formula  case  functional  remark  decimal logarithm of the equilibrium constant K at 25 °C  ΔG° of reaction at 25 °C [kJ mol⁻¹]
aqueous-phase conversion of [Sb(OH)6]⁻ to [Sb(H2PO4)(OH)5]⁻ by H3PO4 with release of H2O  ligand, in any protonation state: phosphate  ωB97M-V/SMD//B3LYP-D4 with no outer waters  not checked against measurements, and ωB97M-V/SMD's mean absolute error on binding constants is 9.3 log units  7.7  -43.8